compound	case	theory	remark	result
regular-density glassy SiO₂ (structure created by bond switching)	reaction Si-O + HBr → Si-Br + H-O of one molecule with one Si-O bond, at the bond with the most stable TS found	r2SCAN+rVV10	barely checked against measurements; the glass is a bond-switching model; probably about 0.2 eV too low, to judge by coupled cluster on molecules; the attacked bond doesn't fully break	activation energy relative to the molecule's lowest-energy state next to the bond 0.44 eV
H/Ge(001)-(2×1), H-covered everywhere but the reaction site	reaction Si2Cl6(g) → Si2Cl5* + Cl* (dissociative adsorption) at the two atoms of one dimer (bare Ge and bare Ge), cell cross-section 2.56 nm² parallel to the surface	rev-vdW-DF2//r2SCAN+rVV10	r2SCAN+rVV10 missed its lab check on barriers; a barrierless path may exist	activation energy with respect to the adsorbed reactant 0.43 eV; transition state energy with respect to the isolated reactants -0.05 eV; reverse barrier 1.54 eV; overall energy barrier (largest rise from any state to a later one) 0.43 eV
Si(110), with one F on each top Si atom	etch step F2(g) → F (on the site's own Si and its neighbour Si) + F (on the site's own Si), with the surface's Si-Si (the named bond) parted (the first reaction of F2 near the Si-Si chain bond of (*Si)(*SiF)SiF2; once the site has reacted with 1 F2), 1.25 nm² cell	r2SCAN+rVV10	this method missed its lab check on barriers; another bond may react more easily; no saddle was found	forward barrier from the starting geometry of the path 0.00 eV